Calculated properties

Formula & Space group & Case & Functional & Remark & Configuration-coordinate difference ΔQ between the q = 0 and q = -1 equilibrium geometries [amu^½ Å] & ΔR$_{max}$ between charge states 0 and -1 [Å] \\
\hline
alpha-quartz silica & P3$_{2}$21, trigonal & interstitial hydrogen complexed with a zirconium-on-silicon substitution (H$_\text{i}$–Zr$_\text{Si}$), M$_{tot}$ = 1 μ_B at q = 0, M$_{tot}$ = 0 μ_B at q = -1, metastable state at q = 0 & DD-r²SCAN & one charge is never the lowest (negative U) & 4.38 & 1.03 \\